Calculated properties

Task: estimate the r2SCAN+rVV10 result for WCl₅ adsorbed at the bare (1̄11) face of monoclinic HfO₂ (adsorbed without dissociation, 0.76/nm²).
Answer: shortest bond length between an Cl atom of the adsorbate and an Hf atom of the surface 2.65 Å, shortest bond length between an W atom of the adsorbate and an O atom of the surface 1.82 Å and largest change in W-Cl bond length on adsorption 0.282 Å